First-principles data

crystal	space group	system	theory	atomic RMSD from ideal lattice sites [Å]	largest eigenvalue of the strain tensor relative to the volume-matched perfect crystal, in any cell, accurate to within 2 points [%]
orthorhombic TiSi₂	Fddd, #70	randomly distributed substitutional Pd on Ti sites, 2.9 per 100 lattice sites, or 9% of the Ti sites	DFT (PBEsol)	0.05	0.5